Calculated properties

DFT-r2SCAN predicts that Y5RuSi2 (Pbam) has a ρ × λ (worst axis) of 39.5 ×10⁻¹⁶ Ω m² and a transport spin polarisation of 21 %.
DFT-r2SCAN predicts that Sc6PdAl5 (Cmmm) has a ρ × λ (worst axis) of 40.0 ×10⁻¹⁶ Ω m².
DFT-r2SCAN gives EuZn5 (P6/mmm) a ρ × λ (worst axis) of 16.3 ×10⁻¹⁶ Ω m².
DFT-r2SCAN gives B3W4 (#12) a ρ × λ (worst axis) of 8.83 ×10⁻¹⁶ Ω m².